{"formula": "ScNi5Al7", "sg": "Imm2", "xc": "r2SCAN", "width of the energy range where the principal components of Re ε differ in sign [eV]": 0.00, "interband ε_2 averaged over 800–2500 nm": 52}
{"formula": "La₂Pt₃AgGe₄", "sg": "P-4m2, tetragonal", "xc": "r2SCAN", "width of the energy range where the principal components of Re ε differ in sign [eV]": 0.00, "interband ε_2 averaged over 800–2500 nm": 27}
{"formula": "Ca2Ni3RhGa4", "sg": "P-4m2", "xc": "r2SCAN", "width of the energy range where the principal components of Re ε differ in sign [eV]": 0.00, "interband ε_2 averaged over 800–2500 nm": 48}
{"formula": "Sc₄BiSe₂", "sg": "Cmcm, orthorhombic", "xc": "r2SCAN", "width of the energy range where the principal components of Re ε differ in sign [eV]": 0.00, "interband ε_2 averaged over 800–2500 nm": 28}
{"formula": "ScNi₃CuB", "sg": "P6/mmm, hexagonal", "xc": "r2SCAN", "width of the energy range where the principal components of Re ε differ in sign [eV]": 0.00, "interband ε_2 averaged over 800–2500 nm": 43}
{"formula": "CaIn₆Sn₂", "sg": "P-3m1, trigonal", "xc": "r2SCAN", "width of the energy range where the principal components of Re ε differ in sign [eV]": 0.00, "interband ε_2 averaged over 800–2500 nm": 91}
{"formula": "Y₄Se₇", "sg": "P-42m, tetragonal", "xc": "r2SCAN", "width of the energy range where the principal components of Re ε differ in sign [eV]": 1.30, "interband ε_2 averaged over 800–2500 nm": 0.58}
{"formula": "Mg₂Au₂Zn", "sg": "Immm, orthorhombic", "xc": "r2SCAN", "width of the energy range where the principal components of Re ε differ in sign [eV]": 0.00, "interband ε_2 averaged over 800–2500 nm": 24}
{"formula": "SrPd₆Si₄", "sg": "P-6m2, hexagonal", "xc": "r2SCAN", "width of the energy range where the principal components of Re ε differ in sign [eV]": 0.00, "interband ε_2 averaged over 800–2500 nm": 41}
{"formula": "Mg₆PdSn₂", "sg": "P-62m, hexagonal", "xc": "r2SCAN", "width of the energy range where the principal components of Re ε differ in sign [eV]": 0.00, "interband ε_2 averaged over 800–2500 nm": 29}
{"formula": "MgCo₃Al₂", "sg": "P4/mmm, tetragonal", "xc": "r2SCAN", "width of the energy range where the principal components of Re ε differ in sign [eV]": 0.00, "interband ε_2 averaged over 800–2500 nm": 24}
{"formula": "LaMnCo2", "sg": "R-3m", "xc": "r2SCAN", "width of the energy range where the principal components of Re ε differ in sign [eV]": 0.00, "interband ε_2 averaged over 800–2500 nm": 32}